fluorinated monoclinic ZrO2(-111) (restructured, F-bearing) after a surface uptake of 3.0 HF nm⁻², 1.33 nm² slab cell by r2SCAN+rVV10 (remark: a rebuilt layer, which a real surface needn't reach) → mean net atomic charge (Bader) of added H with 1 F neighbours 0.75 e, average H–F bond length of added H bonded to 1 F 1.022 Å
wurtzite AlN, manganese dopant on an aluminum site, charge state 0, 4 unpaired spins, isotropic average by PBEsol (partly with r2SCAN force constants) + T-matrix and Boltzmann transport (remark: the same calculation in r2SCAN missed its lab check; leaves out scattering by the defect's spin or reorientation; sensitive to a small gap between the defect's levels) → defect concentration n_d that lowers κ_L by 10% at 300 K 3.4e+18 cm⁻³, defect concentration n_d that lowers κ_L by 50% at 300 K 5.6e+19 cm⁻³
reactant-side complex in the gas-phase protolytic ligand exchange TiBr4 + HN(CH3)2 → Ti(N(CH3)2)Br3 + HBr, singlet state by ωB97M-V//ωB97X-D3(BJ) (remark: not checked against measurements) → relative enthalpy ΔH at 298 K (isolated reactants taken as zero) -77.4 kJ/mol
amorphous InGaZnO4 cooled from the melt at 270 K/ps, O atom (bonded to 1 In and 2 Ga; 1.62 Å from the defect) at interstitial H (charge -1; as a hydroxyl; nearest metals Zn at 2.5 Å, Ga at 2.6 Å, Zn at 2.6 Å, Ga at 2.8 Å and In at 2.8 Å) by DFT (r2SCAN) (remark: not checked against measurements; a learned potential made the glass; it may ionize in a larger cell; metals trap two of the electrons, and in HSE06 such forms are almost never as stable as charge +1; without the cell's charged background, about 0.2 eV higher per unit of positive charge; with the core hole its sign may differ) → initial-state oxygen 1s core-electron binding energy minus its mean value in the film without defects 0.17 eV, initial-state O 1s core-level binding energy shift relative to the same atom in the defect-free structure 0.25 eV
additional La atom in organosilicate glass (SiCOH) containing one CH3 group for every three Si, defect charge +1, E_F at mid-gap, mean over cells (lowest-energy site in each) by PBEsol on r2SCAN geometries (remark: not checked against measurements; the glass is a bond-switching model) → E_sol (ref. bulk La) -1.09 eV, E_sol vs. isolated La atom -5.83 eV
wurtzite BeO (P63mc), hydrogen interstitial, charge -1, C3v symmetry, local vibrational mode: the 2nd highest of 2 by HSE06 at r2SCAN's lattice → vibrational frequency in the harmonic approximation 1675 cm-1
low-cristobalite SiO2(101) with 4.9 single silanol groups per square nanometre, reaction O-Mo(NtBu)2(NMe2)* + H2O + H2O → O-Mo(NtBu)2(OH)* + HNMe2 + H2O (co-reactant's ligand exchange; following O-H* + Mo(NtBu)2(NMe2)2 → O-Mo(NtBu)2(NMe2)* + HNMe2; the grafted Mo is bonded to one O of the surface), in-plane supercell area 1.63 nm² by rev-vdW-DF2//r2SCAN+rVV10 (remark: not checked against measurements) → binding energy of both co-adsorbed molecules before reaction, negative if bound -0.62 eV, ΔE_rxn from the separated reactants to the separated products 0.25 eV, reaction energy ΔE, separated reactants → separated products, at the most favorable site found 0.01 eV, reaction energy excluding product desorption (separated reactants to adsorbed products) -1.27 eV, ΔE_des for release of both gas-phase products 1.53 eV
(001)-(2×1) surface of Si with a Ge surface layer one atom thick, clean away from the reaction site, reaction GeH3* → GeH2* + H* (decomposition of an adsorbed fragment; the group's H moves to a surface Ge atom that is three or more bonds from its site, and its Ge atom bonds to a surface Ge atom that is two bonds from its site) at the two atoms of one dimer (Ge-GeH3 and Ge-H), in-plane supercell area 2.36 nm² by r2SCAN+rVV10 (remark: a state with two lone dangling bonds may have a lower, spin-polarized form) → H-Ge internuclear distance across the new bond in the optimized product structure 1.54 Å, r(Ge-Ge), bond formed, in the product geometry 2.51 Å